Crystal, Space group, Method, Remark, Formation energy [eV per atom], experiment
cubic Mn4P, "Pm-3m, No. 221", r2SCAN meta-GGA, not the ground state, 0.13, -
monoclinic ordered Sn0.25Ge0.75, "C2/m, No. 12", WC, doubtful: it includes the strain energy of another functional's geometry, 0.04, -
chalcopyrite ZnGeSb2, "I-42d, No. 122", revPBE+D3, doubtful: it includes the strain energy of another functional's geometry, 0.05, -
orthorhombic RuPtPdNi, "Pmmm, No. 47", optB86b-vdW, -, 0.13, -
B6N5P, Cm, TPSS, doubtful: it includes the strain energy of another functional's geometry, -0.82, -
rhombohedral HfV, "R-3m, No. 166", r2SCAN meta-GGA, doubtful: it includes the strain energy of another functional's geometry, 0.41, -
monoclinic AuCu7O4, "P2/m, No. 10", WC, -, -0.34, -
HgZnSeTe, R3m, PET-MAD-S 1.6 (machine-learned potential), -, -0.42, -
trigonal NaHgB2C2, "P-3m1, No. 164", rVV10, -, 0.15, -
trigonal In3BN4, "P3m1, No. 156", PET-OMat-S (machine-learned potential), -, 0.20, -
rock-salt ScN, Fm-3m, PBE+SOC, -, -1.90, formation enthalpy = -75 kcal/mol (298 K)
monoclinic In5GaP6, "Cm, No. 8", DFT (PBE), -, -0.27, -
MgCdZn2S4, Pm, PET-OMAD-S (machine-learned potential), -, -0.90, -
HfZrNiP, P21/m, PW91, -, -0.99, -
B2 TiAl, Pm-3m, DFT (PBE), -, -0.27, TiAl (P4/mmm): formation enthalpy = -17.4 kcal/mol (298 K)
tetragonal Rb4HCl3, "I4/mmm, No. 139", MS2, doubtful: it includes the strain energy of another functional's geometry, -1.60, -